Task: estimate the HISS result for PbHf [Cmcm].
Answer: theoretical band gap 0.00 eV

Task: estimate the AM05 result for NiScAs [F-43m] (-1.5% isotropic strain within the (001) plane).
Answer: theoretical band gap 0.47 eV

Q: What does M05-2X give for Ag₂SrBaP₂ [P-3m1] (-2.4% isotropic strain within the (0001) plane)?
A: The theoretical band gap is 2.42 eV.

Task: estimate the DFT-HSE06 result for CdTaN2 [P4/mmm].
Answer: theoretical band gap 0.00 eV